DFT results

formula, space group, system, method, result
Mo1 W1, "Cmmm, no. 65", +1% uniaxial strain along [001], DFT (PBEsol), distance from tungsten to the furthest atom in its first coordination sphere 2.742 angstrom; average strain perpendicular to the loading direction -0.303 %
Mo1 Si4 W1, "C2/m, no. 12", +2% uniaxial strain along [100], DFT (PBEsol), distance from tungsten to the furthest atom in its first coordination sphere 2.666 angstrom; average strain perpendicular to the loading direction -0.328 %
WTiO4, Imm2, +1.2% biaxial strain in the (001) plane, DFT (PBEsol), distance from tungsten to the furthest atom in its first coordination sphere 2.023 angstrom; out-of-plane strain normal to (001) -2.354 %
Ge1 O4 W1, "Pnna, no. 52", +1% biaxial strain in the (010) plane, DFT (r2SCAN), distance from tungsten to the furthest atom in its first coordination sphere 2.122 angstrom; out-of-plane strain normal to (010) -0.490 %
As6 Mo2 Ta1 W1, "Cm, no. 8", +1.5% uniaxial strain along [010], DFT (PBEsol), distance from tungsten to the furthest atom in its first coordination sphere 2.564 angstrom; average strain perpendicular to the loading direction -0.478 %
Nb1 O4 W1, "Cmmm, no. 65", at 2 GPa, DFT (PBE), distance from tungsten to the furthest atom in its first coordination sphere 2.045 angstrom; volumetric strain -0.764 %
Nb1 Si4 W1, "C2/m, no. 12", -1.5% uniaxial strain along [010], DFT (PBE), distance from tungsten to the furthest atom in its first coordination sphere 2.685 angstrom; average strain perpendicular to the loading direction 0.433 %
WMo3Te8, Imm2, +2.4% uniaxial strain along [001], rev-vdW-DF2, distance from tungsten to the furthest atom in its first coordination sphere 2.750 angstrom; average strain perpendicular to the loading direction -0.487 %
B2 Mo3 P2 W3, "Amm2, no. 38", -1% biaxial strain in the (001) plane, DFT (PBEsol), distance from tungsten to the furthest atom in its first coordination sphere 3.040 angstrom; out-of-plane strain normal to (001) 0.826 %
WTi3Si4, Pmm2, at 2 GPa, DFT (r2SCAN), distance from tungsten to the furthest atom in its first coordination sphere 2.984 angstrom; volumetric strain -1.262 %
C4 Mo1 W3, "Amm2, no. 38", +1.5% uniaxial strain along [100], DFT (PBE), distance from tungsten to the furthest atom in its first coordination sphere 2.216 angstrom; average strain perpendicular to the loading direction -0.314 %
Mo1 O9 W2, "Cmmm, no. 65", -3% biaxial strain in the (001) plane, DFT (PBEsol), distance from tungsten to the furthest atom in its first coordination sphere 1.908 angstrom; out-of-plane strain normal to (001) 0.346 %
Cr3 O12 W1, "Pm, no. 6", -1.5% biaxial strain in the (001) plane, rVV10, distance from tungsten to the furthest atom in its first coordination sphere 1.898 angstrom; out-of-plane strain normal to (001) 2.749 %
Mo1 Nb2 S8 W1, "Pmm2, no. 25", -2% biaxial strain in the (010) plane, r2SCAN+D3(BJ), distance from tungsten to the furthest atom in its first coordination sphere 2.407 angstrom; out-of-plane strain normal to (010) 0.472 %
O6 Re1 W1, "Pmma, no. 51", -, DFT (PBEsol), distance from tungsten to the furthest atom in its first coordination sphere 1.913 angstrom
W3Mo5, Cmm2, +1.2% uniaxial strain along [100], DFT (r2SCAN), distance from tungsten to the furthest atom in its first coordination sphere 2.750 angstrom; average strain perpendicular to the loading direction -0.332 %